First-principles data

bare W(110), reaction Hf(OtBu)4 → C16H35HfO4* + H* (by C-H scission; Hf(OtBu)4 = tetrakis(tert-butoxo)hafnium) at a full inhibitor layer of butanethiol (bound by BuSH → C4H9* + S* + ½ H2; 2.7 per nm²), less one molecule per cell,, 1.48 nm² cell, gas at 10 Pa; transition-state theory on rev-vdW-DF2//r2SCAN+rVV10 (remark: not checked against measurements; with estimated vibrations); Arrhenius activation energy of the reaction from the adsorbed state (250 °C): 0.55 eV; log10 of the rate constant of the reaction from the adsorbed state in s⁻¹ (250 °C): 4.5; log10 of the reverse rate constant in s⁻¹ (250 °C): 4.0; log10 of the reaction probability per collision (250 °C): -7.5
amorphous SiO2 surface with an OH density of 4.1 nm⁻², reaction O-H* + CoCp2 → O-Co(C5H5)* + CpH (CoCp2 = bis(cyclopentadienyl)cobalt) at a full inhibitor layer of acetic acid (bound by AcOH + OH* → C2H3O2* + H2O; 3.4 per nm²), less one molecule per cell,, 1.45 nm² supercell, gas pressure 10 Pa; transition-state theory on optB88-vdW//r2SCAN+rVV10 (remark: not checked against measurements; one patch of a glass that a learned potential made; the slab has a lower form; with estimated vibrations); Arrhenius activation energy of the reaction from the adsorbed state (250 °C): 1.43 eV; log10 of the rate constant of the reaction from the adsorbed state in s⁻¹ (250 °C): -2.5; log10 of the reverse rate constant in s⁻¹ (250 °C): 4.6; log10 of the reaction probability per collision (250 °C): -11.7
amorphous Si3N4 with 4.3 NH2 and 4.3 NH per 100 Å² of surface, reaction N-H* + Ru(EtCp)(dmpd) → N-Ru(EtCp)* + Hdmpd (Ru(EtCp)(dmpd) = (2,4-dimethylpentadienyl)(ethylcyclopentadienyl)ruthenium) at a full inhibitor layer of butanal (bound by butanal → C4H8O*; 0.9 per nm²), 1.16 nm² supercell, gas pressure 10 Pa; transition-state theory on rev-vdW-DF2//r2SCAN+rVV10 (remark: not checked against measurements; crowded by its periodic images; from a constrained structure, not a true saddle; its edge-sharing tetrahedra may be unusually reactive; one patch of a glass that a learned potential made; the slab has a lower form; with estimated vibrations); Arrhenius activation energy of the reaction from the adsorbed state (250 °C): 1.49 eV; log10 of the rate constant of the reaction from the adsorbed state in s⁻¹ (250 °C): 0.0
amorphous Al2O3 surface with an OH density of 7.2 nm⁻², reaction [C2H5O]* + HfCl4 → Cl* + [C2H5O]HfCl3 at a full inhibitor layer of ethanol (bound by EtOH + OH* → C2H5O* + H2O; 5.4 per nm²), 1.11 nm² supercell, gas pressure 10 Pa; transition-state theory on rev-vdW-DF2//r2SCAN+rVV10 (remark: not checked against measurements; from a constrained structure, not a true saddle; one patch of a glass that a learned potential made; the slab has a lower form; with estimated vibrations); Arrhenius activation energy of the reaction from the adsorbed state (250 °C): 0.48 eV; log10 of the rate constant of the reaction from the adsorbed state in s⁻¹ (250 °C): 8.5; log10 of the reaction probability per collision (250 °C): -2.9
bare Ru(0001), reaction Ru(EtCp)(NC4H4) → C11H12NRu* + H* (by C-H scission; Ru(EtCp)(NC4H4) = (ethylcyclopentadienyl)(pyrrolyl)ruthenium) at a full inhibitor layer of aniline (bound by aniline → C6H6N* + ½ H2; 1.9 per nm²), 1.57 nm² cell, gas at 10 Pa; transition-state theory on r2SCAN+rVV10 (remark: not checked against measurements; a spectator ligand has slipped on or left its metal; the inhibitors move aside, over an unknown barrier; with estimated vibrations); Arrhenius activation energy of the reaction from the adsorbed state (250 °C): 0.72 eV; log10 of the prefactor of the reaction from the adsorbed state in s⁻¹ (250 °C): 13.1; log10 of the rate constant of the reaction from the adsorbed state in s⁻¹ (250 °C): 6.1; log10 of the reaction probability per collision (250 °C): 0.0
amorphous HfO2 surface with an OH density of 6.7 nm⁻², reaction O-H* + HfCl4 → O-HfCl3* + HCl at a full inhibitor layer of aniline (bound by aniline + OH* → C6H6N* + H2O; 4.2 per nm²), 1.19 nm² supercell, gas pressure 10 Pa; transition-state theory on rev-vdW-DF2//r2SCAN+rVV10 (remark: not checked against measurements; one patch of a glass that a learned potential made; with estimated vibrations); Arrhenius activation energy of the reaction from the adsorbed state (250 °C): 1.31 eV; log10 of the rate constant of the reaction from the adsorbed state in s⁻¹ (250 °C): 0.5; log10 of the reverse rate constant in s⁻¹ (250 °C): -1.1; Arrhenius activation energy of desorption of the gaseous product (250 °C): 0.16 eV; log10 of the rate constant of desorption of the gaseous product in s⁻¹ (250 °C): 12.7; log10 of the reaction probability per collision (250 °C): -14.0
bare (111) face of copper, reaction Hf(OtBu)4 → C16H35HfO4* + H* (by C-H scission; Hf(OtBu)4 = tetrakis(tert-butoxo)hafnium) at a full inhibitor layer of acetylacetone (enol) (bound by Hacac → C5H7O2* + ½ H2; 2.7 per nm²), 1.48 nm² supercell, gas pressure 10 Pa; transition-state theory on optB88-vdW//r2SCAN+rVV10 (remark: not checked against measurements; the inhibitors move aside, over an unknown barrier; with estimated vibrations); Arrhenius activation energy of the reaction from the adsorbed state (250 °C): 1.44 eV; log10 of the rate constant of the reaction from the adsorbed state in s⁻¹ (250 °C): -2.3; log10 of the reverse rate constant in s⁻¹ (250 °C): 4.8; log10 of the reaction probability per collision (250 °C): -13.8